Computed values

bcc Mo Σ3 (111)[1-10] symmetric tilt GB with Ru at the boundary, substitutional (Mo replaced), solute loading 1.45 atoms per nm² by LAK + Landauer transport (remark: the same calculation in r2SCAN missed its lab check on pure metals' clean boundaries; may not be converged) => specific resistance added to the clean boundary's 0.089 fΩ m², specific resistance 0.896 fΩ m², mean electron reflection probability 51.0 %, Landauer conductance per area 0.5694 ×10¹⁵ S/m²
C-decorated Σ5 (210)[001] symmetric tilt GB in face-centred cubic Ir, interstitial solute, N/A = 1.21 nm⁻² by PBEsol + Landauer transport (remark: the same calculation in r2SCAN missed its lab check on pure metals' clean boundaries; may not be converged) => specific resistance added to the clean boundary's 0.006 fΩ m², specific resistance 0.454 fΩ m², mean electron reflection probability 48.4 %, Landauer conductance per area 1.066 ×10¹⁵ S/m²
magnesium replacing aluminum at a Σ5 (310)[001] symmetrical tilt boundary in CsCl-structured NiAl, boundary loaded with 1.29 solute atoms per nm² by PBEsol + Landauer transport (remark: the same calculation in r2SCAN missed its lab check on pure metals' clean boundaries; may not be converged) => specific resistance added to the clean boundary's -0.004 fΩ m², specific resistance 0.552 fΩ m², mean electron reflection probability 35.7 %, Landauer conductance per area 0.6471 ×10¹⁵ S/m²
F in fcc Rh (at the Σ3 (111)[1-10] coherent twin STGB), substitutional (Rh replaced), solute loading 5.33 atoms per nm² by LAK + Landauer transport (remark: the same calculation in r2SCAN missed its lab check on pure metals' clean boundaries; may not be converged) => specific resistance added to the clean boundary's 0.407 fΩ m², specific resistance 0.475 fΩ m², mean electron reflection probability 51.4 %, Landauer conductance per area 1.083 ×10¹⁵ S/m²
N-decorated Σ5 (210)[001] symmetric tilt GB in face-centred cubic Cu, interstitial solute, N/A = 1.17 nm⁻² by LAK + Landauer transport (remark: the same calculation in r2SCAN missed its lab check on pure metals' clean boundaries) => specific resistance added to the clean boundary's 0.19 fΩ m², specific resistance 0.336 fΩ m², mean electron reflection probability 28.0 %, Landauer conductance per area 0.8315 ×10¹⁵ S/m²
Σ9 (221)[1-10] symmetric tilt grain boundary in CsCl-type RuAl doped with interstitial boron, boundary loaded with 3.75 solute atoms per nm² by r2SCAN + Landauer transport (remark: this method missed its lab check on pure metals' clean boundaries; may not be converged) => specific resistance added to the clean boundary's 0.311 fΩ m², specific resistance 1.16 fΩ m², mean electron reflection probability 61.6 %, Landauer conductance per area 0.5301 ×10¹⁵ S/m²
Cl substituting for Sc at the Σ3 (112)[1-10] symmetric tilt grain boundary in L12 Al3Sc, 0.61 solute atoms per nm² by r2SCAN + Landauer transport (remark: this method missed its lab check on pure metals' clean boundaries; may not be converged) => specific resistance added to the clean boundary's 0.060 fΩ m², specific resistance 1.84 fΩ m², mean electron reflection probability 50.8 %, Landauer conductance per area 0.2765 ×10¹⁵ S/m²
interstitial H at the Σ9 (221)[1-10] symmetric tilt grain boundary in fluorite CoSi2, boundary loaded with 0.79 solute atoms per nm² by r2SCAN + Landauer transport (remark: this method missed its lab check on pure metals' clean boundaries; may not be converged) => specific resistance added to the clean boundary's 0.020 fΩ m², specific resistance 2.00 fΩ m², mean electron reflection probability 61.9 %, Landauer conductance per area 0.3094 ×10¹⁵ S/m²
Co on the Al site at the (101)[010] symmetric tilt grain boundary of θ-CuAl2, boundary loaded with 4.34 solute atoms per nm² by LDA + Landauer transport (remark: the same calculation in r2SCAN missed its lab check on pure metals' clean boundaries; a lower structure of the clean boundary exists; what a magnetic solute adds depends strongly on the functional; the functionals differ on the solute's moment; may not be converged; its magnetic state is unsure) => specific resistance added to the clean boundary's 0.25 fΩ m², specific resistance 0.877 fΩ m², mean electron reflection probability 47.4 %, Landauer conductance per area 0.5401 ×10¹⁵ S/m²
H at a (11-22)[1-100] STGB in hcp Ru, interstitial solute, N/A = 4.23 nm⁻² by r2SCAN + Landauer transport (remark: this method missed its lab check on pure metals' clean boundaries; may not be converged) => specific resistance added to the clean boundary's 0.005 fΩ m², specific resistance 0.397 fΩ m², mean electron reflection probability 40.0 %, Landauer conductance per area 1.008 ×10¹⁵ S/m²
C_i at the asymmetric 104° (2 -3 5)/(-1 0 -1) GB in NiSi (MnP type), site ranked 18 of 147 by stability with a machine-learned interatomic potential (1 = most stable), 0.79 solute atoms/nm² by r2SCAN + Landauer transport (remark: this method missed its lab check on pure metals' clean boundaries; may depend on the cell's size; may not be converged) => specific resistance added to the clean boundary's 0.1 fΩ m², specific resistance 2.04 fΩ m², mean electron reflection probability (incident from the (2 -3 5) grain) 53.3 %, mean electron reflection probability (incident from the (-1 0 -1) grain) 56.7 %, Landauer conductance per area 0.2699 ×10¹⁵ S/m²
bcc W Σ3 (111)[1-10] symmetric tilt GB with Ni at the boundary, interstitial solute, N/A = 5.75 nm⁻² by LAK + Landauer transport (remark: the same calculation in r2SCAN missed its lab check on pure metals' clean boundaries; may not be converged) => specific resistance added to the clean boundary's -0.54 fΩ m², specific resistance 1.14 fΩ m², mean electron reflection probability 45.7 %, Landauer conductance per area 0.4008 ×10¹⁵ S/m²
S on Ti sites of the (131) twin boundary in the C54 polymorph of TiSi2, solute loading 1.37 atoms nm⁻², a the shortest axis, c the longest by PBEsol + Landauer transport (remark: the same calculation in r2SCAN missed its lab check on pure metals' clean boundaries; may not be converged) => specific resistance added to the clean boundary's -0.040 fΩ m², specific resistance 1.88 fΩ m², mean electron reflection probability 54.0 %, Landauer conductance per area 0.2868 ×10¹⁵ S/m²